{"formula": "amorphous InGaZnO4 (a-InGaZnO4)", "case": "O atom (bonded to 4 In; 2.79 Å from the defect) at interstitial H (charge -1; as H on metal; nearest metals Zn at 1.8 Å, In at 1.8 Å, In at 2.6 Å, In at 3.2 Å and Ga at 3.3 Å)", "xc": "LAK on r2SCAN geometries", "remark": "such values missed their lab check; a learned potential made the glass; usually not the lowest form at this charge; includes a lasting rearrangement of the glass", "¹⁷O quadrupolar coupling constant C_Q [MHz]": 2.79}